Simulation summary

| crystal | system | theory | remark | baseline mean ICOHP per surviving Cu–Cu back bond, prior to modification, surface Cu that goes on to bond 1 added I [eV] | mean ICOHP of the intact Cu–Cu back bonds after modification, for surface Cu bonded to 1 added I [eV] |
|---|---|---|---|---|---|
| I-adsorbed Cu(111) (θ = 13.7 I/nm², initially adsorbate-free surface) | periodic surface cell, 0.66 nm² in area | r²SCAN+rVV10 | a rebuilt layer, which a real surface needn't reach; from a provisional projection; r2SCAN+rVV10's magnetism here may be an artefact | -0.84 | -0.85 |